DFT results

Q: What does PBEsol on rescaled r2SCAN geometries give for the Cl_Cu-O_i pair in Cu [Fm-3m] (108 atoms in the defect-free supercell) (remark: not checked against measurements)?
A: The binding energy Eb in the most energetically favorable arrangement identified (positive values indicate attraction) is 0.473 eV.

Task: estimate the HSE06+rVV10 on r2SCAN+rVV10 geometries result for single Pb atom on free-standing monolayer 1H-MoS2 with a V_MoS3 vacancy complex (one Mo and three neighbouring S, cut from the upper face) (remark: the same calculation in r2SCAN+rVV10 missed its lab check).
Answer: binding energy at the global-minimum site with respect to the free atom, positive if bound 3.41 eV, energy at the top of the pass-through barrier, relative to the atom far from the sheet -1.86 eV, energy at the global minimum site vs. adatom on the pristine sheet -2.31 eV and energy difference between the penetration transition state and an adatom on the pristine sheet, positive if the transition state is higher -0.75 eV

Task: estimate the RPBE on r2SCAN+rVV10 geometries result for single Rh atom on S-deficient freestanding monolayer 1T-PtS2, one S atom removed from the top surface (remark: the same calculation in r2SCAN+rVV10 missed its lab check).
Answer: binding energy at the global-minimum site with respect to the free atom, positive if bound 3.69 eV, energy at the top of the pass-through barrier, relative to the atom far from the sheet -1.22 eV, energy at the global minimum site vs. adatom on the pristine sheet -1.20 eV and energy difference between the penetration transition state and an adatom on the pristine sheet, positive if the transition state is higher 1.27 eV

Task: estimate the r2SCAN+rVV10 result for single In adatom on a free-standing h-BN monolayer containing a single N vacancy (remark: this method missed its lab check).
Answer: binding energy at the global-minimum site with respect to the free atom, positive if bound 1.76 eV, energy at the top of the pass-through barrier, relative to the atom far from the sheet 3.27 eV, E_f at the lowest-energy site (μ_In = bulk In) 0.89 eV, E_f of the penetration transition state (μ_In = bulk In) 5.91 eV, energy at the global minimum site vs. adatom on the pristine sheet -1.44 eV and energy difference between the penetration transition state and an adatom on the pristine sheet, positive if the transition state is higher 3.59 eV

Task: estimate the PBEsol on rescaled r2SCAN geometries result for the N-N pair (interstitial N) in Ir [Fm-3m] (108-site supercell, 2.71 Å apart, sharing 1 host neighbour, each N beside 4 Ir) (remark: not checked against measurements; the interaction reaches far, so further shells and periodic images may matter).
Answer: Eb (positive if bound) -0.167 eV

Task: estimate the PBEsol on rescaled r2SCAN geometries result for the Cu_Al–F_Al pair (with F off-center) in Al [Fm-3m] (separated by 4.51 Å, their lattice sites by 4.88 Å, 1 host atom adjacent to both, 3 Al around F, 108-site supercell) (remark: the same calculation in r2SCAN missed its lab check on indium's pairs in Cu and Ag; takes r2SCAN's k-mesh correction, which is too large for this functional; may include binding to the vacancy beside F; may not be converged with the k-mesh).
Answer: Eb (positive if bound) 0.076 eV

Q: What does r2SCAN+rVV10 give for Ti single atom on defective free-standing 1H-WSe2 monolayer with a seven-atom vacancy (1 W + its 6 Se neighbours) (remark: this method missed its lab check; includes a lasting relaxation of the sheet; the empty opening is metastable)?
A: The binding energy at the global-minimum site with respect to the free atom, positive if bound is 6.69 eV, the E_f at the lowest-energy site (μ_Ti = bulk Ti) is -1.81 eV and the energy at the global minimum site vs. adatom on the pristine sheet is -5.14 eV.

Q: What does PBEsol on rescaled r2SCAN geometries give for the interstitial O-O pair in Rh [Fm-3m] (pair at 3.21 Å in a cell of 108 lattice sites, no bridging host atoms, 4 Rh in the first shell of each O) (remark: not checked against measurements; the interaction reaches far, so further shells and periodic images may matter)?
A: The Eb (positive if bound) is 0.294 eV.

Task: estimate the RPBE on r2SCAN+rVV10 geometries result for one Mo atom on free-standing pristine monolayer 1T-PtS2 (remark: the same calculation in r2SCAN+rVV10 missed its lab check).
Answer: binding energy at the global-minimum site with respect to the free atom, positive if bound 3.89 eV and energy at the top of the pass-through barrier, relative to the atom far from the sheet -1.82 eV

Q: What does rev-vdW-DF2 on r2SCAN+rVV10 geometries give for one Mn atom on free-standing graphene with a single C vacancy, at 2% biaxial tension (remark: the same calculation in r2SCAN+rVV10 missed its lab check)?
A: The binding energy at the global-minimum site with respect to the free atom, positive if bound is 6.80 eV and the energy at the top of the pass-through barrier, relative to the atom far from the sheet is -4.70 eV.

Q: What does RPBE on r2SCAN+rVV10 geometries give for single Al adatom on freestanding single-layer h-BN with an N-centred tetravacancy (central N and its three neighbours removed) (remark: the same calculation in r2SCAN+rVV10 missed its lab check)?
A: The binding energy at the global-minimum site with respect to the free atom, positive if bound is 6.81 eV and the energy at the global minimum site vs. adatom on the pristine sheet is -6.85 eV.

Task: estimate the HSE06+rVV10 on r2SCAN+rVV10 geometries result for one Fe atom on free-standing monolayer 1H-MoS2 with two neighbouring S vacancies in the upper face (remark: the same calculation in r2SCAN+rVV10 missed its lab check).
Answer: binding energy at the global-minimum site with respect to the free atom, positive if bound 3.36 eV, energy at the top of the pass-through barrier, relative to the atom far from the sheet 0.31 eV, energy at the global minimum site vs. adatom on the pristine sheet -2.32 eV and energy difference between the penetration transition state and an adatom on the pristine sheet, positive if the transition state is higher 1.34 eV